DFT results

According to r2SCAN+rVV10, BN (space group P63/mmc) (layered hexagonal structure, in shear on (10-10) along [-12-10], other stresses relaxed) (remark: past the first instability in r2SCAN+rVV10) has a stiffness of the softest long-wavelength acoustic wave (at 3.5% shear strain) of -7.2 GPa, a stiffness of the softest long-wavelength acoustic wave (at 7% shear strain) of -20.2 GPa, a stiffness of the softest long-wavelength acoustic wave (at 14% shear strain) of -44.9 GPa, a stiffness of the softest long-wavelength acoustic wave (at 21% shear strain) of -65.3 GPa and a stiffness of the softest long-wavelength acoustic wave (at 35% shear strain) of -81.6 GPa.

According to r2SCAN-D4//ωB97X-D3(BJ), the bound adduct of Al(N(CH3)2)3 and Cl that precedes the gas-phase abstraction to Al(CH3NCH2)(N(CH3)2)2 + HCl (doublet) (remark: not checked against measurements) has an enthalpy at 298 K relative to the separated reactants of -308.6 kJ/mol.

At the rev-vdW-DF2 level, the reaction acac* → CH3CCHC(CH3)O* + O* on Al/Cu-terminated θ-CuAl2(101) (acac: acetylacetonate) (remark: this method missed its lab check) shows an activation barrier from the adsorbed reactant of 0.41 eV.

According to r2SCAN meta-GGA, titanium-doped zinc blende ZnO, 4.17% of cation sites, with vacancy compensation on 4.17% of cation sites (stress-free, one quasi-random Zn44Ti2O48 cell) (remark: not checked against measurements) has an energy relative to the wurtzite phase of 20.0 meV per formula unit.

At the HSE06 on r2SCAN geometries level, an O atom (bonded to 3 Ga; to 3 Ga and 1 Zn without the defect; 2.03 Å from the defect) at an O vacancy (charge 0; the missing O was bonded to 3 Ga; nearest metals Ga at 1.5 Å, Ga at 1.7 Å, Ga at 2.4 Å, Ga at 3.1 Å and Ga at 3.4 Å) in amorphous gallium-zinc oxide (5:1 Ga:Zn) (remark: such values missed their lab check; a learned potential made the glass) shows a quadrupole coupling C_Q of ¹⁷O of 5.56 MHz.

At the RPBE//rev-vdW-DF2 level, the dissociation of Al(CH3)3* into Al(CH3)2* and CH3* on the Al/Rh-terminated RhAl(110) surface precovered with 15.8 Rh atoms per nm² (1.01 nm² cell) (remark: a bond is so stretched that an adsorbate may be little more than its pieces; an adsorbed state may be short-lived; it may split as it lands; only an estimate, as no saddle converged; further bonds break past the saddle) shows an activation barrier from the adsorbed reactant of 0.05 eV.

According to r2SCAN molecular dynamics, the recoil ejection of SiF from the surface of Si0.5Ge0.5(100)-(2×1):H, one H per dimer atom, with an F areal density of 0.8 nm⁻² replacing H (kick along the outward normal to the group SiF as a whole, which has 2 Si-Si and 1 Si-Ge bonds to the surface and whose Si lies 1.57 Å below the highest atom, 1.22 nm² cell at 0 K, one trajectory after a recoil of 8.598 eV) has a greatest force pulling the SiF back of 4.52 eV/Å, a rise of the SiF at the greatest force of 0.98 Å, an angle of its flight from the normal (as the SiF comes clear) of 29 degrees, a kinetic energy of its lateral motion (as the SiF comes clear) of 0.28 eV, a kinetic energy of its rotation and vibration (as the SiF comes clear) of 0.11 eV and a kinetic energy of the slab (as the SiF comes clear) of 0.59 eV.

According to DFT (PBEsol), the band of the O-H stretch of OH bonded to Si (3 modes per cell) at the reacting site after the step O-H* + HfCl4 → O-HfCl3* + HCl on Si(111), with one OH on each top Si atom (1.2 nm² cell) (remark: an idealized termination; the product may have lower forms) has a mean length of the stretching bonds of 0.975 Å.

According to RPBE ΔSCF on r2SCAN+rVV10 geometries, an F atom (bonded to C; one of 6 alike) of intact adsorbed hexafluoroacetylacetone (enol) on adsorbate-free Pd(111) (coverage 0.95 per nm²) (remark: not checked against measurements) has a core-level F 1s binding-energy shift (relative to F bonded to C in gaseous Hhfac, a mean over 6 such atoms, after adding the adsorbate-free surface's work function) of -2.19 eV.

At the r2SCAN ΔSCF on r2SCAN+rVV10 geometries level, a Zr atom (bonded to 4 N, and to Si of the surface) of intact adsorbed Zr(NMe2)4 on bare C54-phase TiSi2(001) (coverage 0.64 per nm²) (remark: its lab check passed, but had no case like this; the thin slab distorts; the surface is metastable, as it has a lower form; its calibration, in a metal, may not carry over; a bond of the surface opens; less sure for a transition metal in a compound) shows a core-level Zr 3d5/2 binding energy (from the Fermi level, calibrated to one measured line) of 180.53 eV.

According to r2SCAN ΔSCF on r2SCAN+rVV10 geometries, a Hf atom (bonded to 4 Cl, and to 2 N of the surface) of intact adsorbed HfCl4 on bare GaN(10-10) surface (coverage 1.01 per nm²) (remark: not checked against measurements; less sure, as electrons probably drifted into a level that the hole pulls down; less sure for a transition metal in a compound) has a core-level Hf 4f7/2 binding-energy shift (relative to Hf bonded to 4 Cl in gaseous HfCl4) of -1.99 eV and a final-state (screening) part of the Hf 4f7/2 shift (relative to Hf bonded to 4 Cl in gaseous HfCl4) of -1.88 eV.

At the r2SCAN+rVV10 level, SiH(NMe2)3 adsorbed on bare β-Si3N4(0001) (coverage 0.67 per nm², intact) (remark: the surface is metastable, as it has a lower form; at best metastable, as a reacted form is lower in r2SCAN+rVV10) shows a deformation energy of the surface of 0.88 eV, a deformation energy of the adsorbate of 1.83 eV, an interaction energy of the deformed adsorbate and surface of -6.08 eV and a nonlocal dispersion term of the adsorption energy of -0.72 eV.

According to DD-r2SCAN, a Si-for-Al substitution neighboring an Al vacancy in rhombohedral LaAlO3 (in its lowest form at each charge) (remark: rough, as the host's stress is far from linear; not checked against measurements) has a lowest principal value of the elastic dipole (positive if it expands the crystal) (charge -2, Fermi level at the valence band top) of 3.7 eV, a middle principal value of the elastic dipole (positive if it expands the crystal) (charge -2, Fermi level at the valence band top) of 4.7 eV and a highest principal value of the elastic dipole (positive if it expands the crystal) (charge -2, Fermi level at the valence band top) of 5.8 eV.

At the HSE06 on r2SCAN geometries level, an O atom (bonded to 3 In and 1 Ga at 1.98 to 2.25 Å) in amorphous indium-gallium oxide (1:2 In:Ga) (defect-free, quenched sample 3) (remark: such values missed their lab check; a learned potential made the glass) shows a quadrupole coupling C_Q of ¹⁷O of -2.27 MHz.

At the r2SCAN on HSE06 geometries level, a N-for-O substitution neighboring a Nb-for-Zr substitution in monoclinic ZrO2 (space group P21/c) (charge +1, spin 1/2, on the O site with 3 Zr at a mean 2.09 Å, about C1 symmetry, nucleus: Zr with 6 O at 2.06 to 2.25 Å and 1 N at 2.19 Å, 2.19 Å from the atom with the most spin) (remark: this charge is never the stable one) shows a net spin on the atom (in its Voronoi cell) of -0.001 electrons.

According to HISS, an Y-for-Hf substitution neighboring a H interstitial defect in monoclinic HfO2 (net spin 1 μB at charge -1 and 0 μB at charge -2, in a metastable form at charge -1) (remark: one charge is never the lowest (negative U); the pair isn't bound at some charges; such values missed their lab check) has a relaxation energy (charge -1, from the geometry of charge -2) of 1.89 eV, a Huang Rhys factor (charge -1, from the geometry of charge -2) of 56, an effective phonon energy (charge -1, along the -1/-2 configuration coordinate) of 30 meV, a relaxation energy (charge -2, from the geometry of charge -1) of 2.17 eV, a Huang Rhys factor (charge -2, from the geometry of charge -1) of 53 and an effective phonon energy (charge -2, along the -1/-2 configuration coordinate) of 38 meV.